First-principles data

hydroxylated m-ZrO₂(1̄11) at a bridging OH coverage of 4.5 nm⁻², surface Zr atom (bonded to 6 O, and to O of the adsorbate; 1.5 Å below the adsorbate-free surface's top heavy atom; one of 2 alike) beside intact adsorbed Hf(OMe)4, coverage 0.75 per nm² | PBEsol ΔSCF on r2SCAN+rVV10 geometries (remark: its lab check passed, but had no case like this; a bond of the surface opens; less sure for a transition metal in a compound) | ΔBE(Zr 3d5/2) vs. the substrate peak 0.00 eV